Calculated properties

When K2Au3Tl in P63/mmc is calculated with DFT-PBEsol, the heat of formation is -0.15 eV atom⁻¹.
When AgSnBSe₄ in Pc is calculated with r2SCAN+rVV10, the heat of formation is -0.24 eV atom⁻¹.
We ran r2SCAN+rVV10 on Ta₃O₇ in I4̄m2 and found that its heat of formation is -3.00 eV atom⁻¹.
We ran r2SCAN+rVV10 on AgNbS₂ in R3̄m and found that its heat of formation is -0.91 eV atom⁻¹.
We ran DFT-r2SCAN on TlOCN in Ima2 and found that its heat of formation is -0.53 eV atom⁻¹.
When Rb₆W₂MoO₁₂ in C2/m is calculated with DFT-r2SCAN, the heat of formation is -2.33 eV atom⁻¹.
We ran DFT-r2SCAN on L21 PrAu₂In and found that its heat of formation is -0.75 eV atom⁻¹.
We ran DFT-r2SCAN on Ba2ThTeO6 in R-3 and found that its heat of formation is -2.72 eV atom⁻¹.
We ran r2SCAN+rVV10 on Li₃SrNi₃N₃ in Pmm2 and found that its heat of formation is -0.44 eV atom⁻¹.
When AuZnGe in F4̄3m is calculated with DFT (LDA), the heat of formation is -0.10 eV atom⁻¹.
We ran DFT-r2SCAN on KTlC₄ in P3̄m1 and found that its heat of formation is -0.09 eV atom⁻¹.
We ran r2SCAN+rVV10 on CsTlBi₂S₄ in R3̄m and found that its heat of formation is -0.72 eV atom⁻¹.
When Ti2SbS in P63/mmc is calculated with DFT-r2SCAN, the heat of formation is -1.07 eV atom⁻¹.
We ran DFT-r2SCAN on Eu₃MgSi₂O₈ in P2₁/c and found that its heat of formation is -3.20 eV atom⁻¹.
When CaBiI in I4/mmm is calculated with r2SCAN+rVV10, the heat of formation is -1.21 eV atom⁻¹.
When CaMg₂Cd₂ in P4/mbm is calculated with DFT-PBE, the heat of formation is -0.14 eV atom⁻¹.
We ran DFT-r2SCAN on RbBa₄Zn₂Al₃Bi in P6̄m2 and found that its heat of formation is -0.42 eV atom⁻¹.
We ran DFT-r2SCAN on BaCa₂H₆ in P6̄2m and found that its heat of formation is -0.61 eV atom⁻¹.
When NaSbP₂Se₆ in R3 is calculated with r2SCAN+rVV10, the heat of formation is -0.40 eV atom⁻¹.
When NaCdAs in Pnma is calculated with DFT-r2SCAN, the heat of formation is -0.51 eV atom⁻¹.
We ran vdW-DF-cx on Na₂InBr₃ in Immm and found that its heat of formation is -1.26 eV atom⁻¹.
We ran DFT-HSE06 on TlBiO₂ in P4mm and found that its heat of formation is -0.86 eV atom⁻¹.
When Re2O5(SO4)2 in Pbcm is calculated with r2SCAN+rVV10, the heat of formation is -1.48 eV atom⁻¹.
We ran DFT-r2SCAN on AcGa₂H in P3m1 and found that its heat of formation is -0.66 eV atom⁻¹.
When La₅YF₁₈ in C2 is calculated with DFT-r2SCAN, the heat of formation is -4.49 eV atom⁻¹.
We ran r2SCAN+rVV10 on SnGeSe₂ in R3̄m and found that its heat of formation is -0.29 eV atom⁻¹.
When RbCdAs in P4/nmm is calculated with r2SCAN+rVV10, the heat of formation is -0.54 eV atom⁻¹.
In experiments on Al2S3 (P61), the formation enthalpy is -172.9 kcal/mol (298 K, combustion microbomb calorimetry). When aluminium sulphide (Al₂S₃) in Cc is calculated with HSE06+D3, the heat of formation is -1.20 eV atom⁻¹.
We ran DFT-r2SCAN on La₂AgSeBr₅ in Pm and found that its heat of formation is -1.89 eV atom⁻¹.
We ran DFT-r2SCAN on CaPdGe in Pnma and found that its heat of formation is -0.81 eV atom⁻¹.
We ran r2SCAN+rVV10 on BaAc2Te2Se in Immm and found that its heat of formation is -1.98 eV atom⁻¹.
We ran r2SCAN+rVV10 on α-niobyl phosphate and found that its heat of formation is -2.73 eV atom⁻¹.